Computed values

Q: What does r²SCAN-D4/SMD//B3LYP-D4 give for the hydrolysis of the Si–F bond of Si(OH)₃-F in water (+6 explicit H2O, pure H2O, associative, not the lowest path found) (remark: this method missed its lab check)?
A: The Δ‡G at 25 °C (greatest increase from the reactants or any preceding local minimum) is 66.0 kJ mol⁻¹.

Q: What does HISS give for a pair made of the O self-interstitial and a Ga antisite on the Zn site in InGaZnO₄ in No. 10 (cation-ordered structure, total magnetic moment 1 μB for q = 0 and 0 μB for q = -1) (remark: one charge is never the lowest (negative U); such values missed their lab check)?
A: The FWHM at 0 K of the luminescence from hole capture by a centre of charge -1 is 0.45 eV.

Task: estimate the r²SCAN result for Si substituting for Ga at an undissociated screw dislocation in GaP in No. 216 (Burgers vector 1/2⟨110⟩, line along ⟨110⟩, core structure: glide set, reconstructed with a double period, one defect per 15.4 Å of line).
Answer: nearest-neighbor distance of Si at the dislocation core, charge state +1 2.25 angstrom, net atomic charge of Si at the dislocation core from Löwdin population analysis, charge state +1 0.47 e, distance of the lowest-energy site from the dislocation core centre, charge state +1 4.4 angstrom and excess Voronoi cell volume in the defect-free core at its preferred segregation site (charge state +1) -3.0 %

Task: estimate the r²SCAN-D4//ωB97X-D3(BJ) result for the gas-phase dissociative ionization e⁻ + Pt(CO)2(PMe3) → Pt(CO)2⁺ + PMe3 + 2 e⁻ (remark: not checked against measurements).
Answer: thermochemical threshold Eth(0 K) 10.89 eV

Q: What does HSE06 give for a pair made of substitutional Ga on the Al site and substitutional Ca on the Al site in wurtzite AlN (charge 0, spin 1/2, about C1 symmetry, nucleus: Ga with 4 N at 1.91 to 1.95 Å, part of the defect, 1.95 Å from the atom with the most spin)?
A: The ⁶⁹Ga quadrupolar coupling constant CQ is 20.5 MHz, the ηQ is 0.42, the Voronoi atomic spin population ρ is -0.008 electrons, the s-projected spin magnetization within the atom's PAW sphere is -0.005 electrons, the PAW-sphere p spin population of the atom is -0.011 electrons and the integrated d spin density inside the atomic PAW sphere is 0.008 electrons.

Q: What does r²SCAN+rVV10 give for Mn at an interstitial site in AlSb in No. 216 (remark: the guest may have taken a host atom's site)?
A: The manganese Bader net charge at a total defect charge of -1 is 0.27 e.

Q: What does r²SCAN with semicore states give for an In atom (bonded to 6 O at 2.13 to 2.30 Å) in amorphous In-Ga oxide (In:Ga = 2:1) (defect-free, quenched sample 5) (remark: such values missed their lab check, which had only other elements; a learned potential made the glass)?
A: The ¹¹⁵In quadrupolar coupling constant C_Q is 209 MHz.

Q: What does r²SCAN give for a pair made of a missing O atom and substitutional P on the Si site in zircon-type HfSiO₄ (q = -3)?
A: The ⟨q_Bader⟩ over 2 O atoms at 3.2 Å from the defect centre is -1.48 e, the Bader charge on a single O atom at 3.3 Å from the defect centre is -1.49 e, the Bader charge on a single Si atom at 3.3 Å from the defect centre is 3.18 e, the ⟨q_Bader⟩ over 3 O atoms at 3.4 Å from the defect centre is -1.50 e, the Bader charge on a single Si atom at 3.4 Å from the defect centre is 3.18 e and the Bader charge on a single O atom at 3.8 Å from the defect centre is -1.50 e.

Task: estimate the HSE06 on r²SCAN+rVV10 geometries result for a free-standing ZrO₂ slab (parent phase: polar orthorhombic Pca21, orientation: (011), cation layers: 8) (polar axis: c, adsorbates: none) (remark: not checked against measurements; it may have no barrier to the lower form; only metastable).
Answer: E_vac at the face with positive polarisation charge referenced to E_vac at the face with negative polarisation charge -1.86 eV

Task: estimate the transition-state theory on HSE06-D3(BJ)//r²SCAN+rVV10 result for the etch step (*Si)Si(OH)3 + H2O2(g) → *Si(OH) + Si(OH)4(g) (H2O2 breaking the last Si-Si back bond; once the site has reacted with 2 H2O) on H-terminated Si(110) (one H per surface Si atom) (periodic slab with a lateral area of 1.25 nm²) (remark: r2SCAN+rVV10 missed its lab check on barriers; a lower path may exist).
Answer: log10(r/s⁻¹) for barrier crossing per vacant site from the gas at 1 Torr and 25 °C -12.9, log10(r/s⁻¹) for barrier crossing per vacant site from the gas at 1 Torr and 250 °C -7.0, log10(r/s⁻¹) for barrier crossing per vacant site from the gas at 1 Torr and 600 °C -3.7, log10 of the rate constant in s⁻¹ for reaction from the adsorbed state at 25 °C -9.7, log10 of the rate constant in s⁻¹ for reaction from the adsorbed state at 250 °C -0.6 and log10 of the rate constant in s⁻¹ for reaction from the adsorbed state at 600 °C 4.2

Q: What does PBEsol ΔSCF on r²SCAN+rVV10 geometries give for a C atom (in C5O5W; bonded to O and W, and to 2 Ru of the surface) of the adsorbed product of the step W(CO)6 → W(CO)5* + CO* on pristine ruthenium (0001) substrate (coverage 0.99 × 10¹⁴ cm⁻²) (remark: its lab check passed, but had no case like this; the product may have lower forms)?
A: The binding energy of the C 1s photoemission line (zero at the Fermi level, calibrated using one measured line) is 285.58 eV.

Q: What does optB88-vdW//rev-vdW-DF2 give for the bond scission of adsorbed CHCHCHC that gives CCHCHC* and H* on rhodium (100) (remark: the same calculation in rev-vdW-DF2 missed its lab check)?
A: The intrinsic activation energy of the surface step, from the adsorbed reactant is 0.41 eV.

Q: What does DD-r²SCAN give for C on Si's site next to F on C's site in 4H-SiC in P63mc (on the hexagonal site of Si and the quasi-cubic site of C, net spin 0 μB at charge +1 and 1 μB at charge 0) (remark: may be a broken-symmetry spin state; one vibration describes it poorly; such values missed their lab check)?
A: The Huang–Rhys S of the final charge state +1 after a vertical transition at the geometry of charge state 0 is 22, the effective phonon energy ħΩ in charge state +1, along the +1/0 configuration coordinate is 33 meV, the Huang–Rhys S of the final charge state 0 after a vertical transition at the geometry of charge state +1 is 22 and the effective phonon energy ħΩ in charge state 0, along the +1/0 configuration coordinate is 33 meV.

Q: What does transition-state theory on PBEsol with r²SCAN+rVV10's prefactor give for a Fe monomer on Ta(110) (remark: the same calculation in r2SCAN+rVV10 missed its lab check on barriers; functionals disagree on its spin)?
A: The rate constant k_hop(25 °C) per path, easiest direction is 1200 s⁻¹, the rate constant k_hop(100 °C) per path, easiest direction is 86000 s⁻¹, the rate constant k_hop(250 °C) per path, easiest direction is 1.2e+07 s⁻¹ and the rate constant k_hop(400 °C) per path, easiest direction is 1.8e+08 s⁻¹.

Q: What does rev-vdW-DF2 give for the band of the bend of OH bonded to three La (one mode per cell) at the reacting site after the step O-H* + SiMe3(NMe2) → O-SiMe3* + HNMe2 on hydroxylated hexagonal La₂O₃(0001) at a coverage of 10.0 OH per nm² (lateral cell size 1.2 nm²) (remark: not checked against measurements; one of several forms of this termination; the product may have lower forms)?
A: The IR intensity per cell from the dynamic dipole normal to the surface is 3.1 km/mol.

Q: What does PBEsol ΔSCF on r²SCAN+rVV10 geometries give for a C atom (bonded to 3 H and N; C-N 1.47 Å; one of 4 alike) of intact adsorbed Sn(NMe2)4 on pristine C54 TiSi₂(001) (coverage 0.64 × 10¹⁴ cm⁻²) (remark: not checked against measurements; the thin slab distorts; the surface is metastable, as it has a lower form; partly dissociated, with a bond stretched by over 18%; at best metastable, as a reacted form is lower)?
A: The C 1s BE shift vs. C bonded to 3 H and N in Sn(NMe2)4(g) (WF of adsorbate-free surface added) is -1.72 eV.